Calculated properties

CsKLaBiSe<sub>4</sub> [P2/m] by PBEsol (remark: doubtful) → conduction-band effective mass 0.29 m0
Fe<sub>3</sub>Ga [Pm-3n], Fe<sub>Ga</sub><sup>×</sup> defect, 32-atom cell, Ga-rich growth conditions by r2SCAN → E<sub>f</sub> 0.57 eV
Rb<sub>4</sub>IrO<sub>4</sub> [C2/m], V<sub>O</sub><sup>×</sup> defect, 36-site supercell by LDA → net spin magnetisation per cell 8 Bohr magnetons, largest on-site spin moment 1.451 Bohr magnetons
La<sub>8</sub>Ge<sub>5</sub>Bi [I-4], V<sub>Ge</sub><sup>×</sup> defect (site 1 of 2), relative to the pure elements, supercell of 28 atoms by HSE06 (remark: doubtful: it includes the strain energy of another functional's geometry) → E<sub>f</sub> 3.00 eV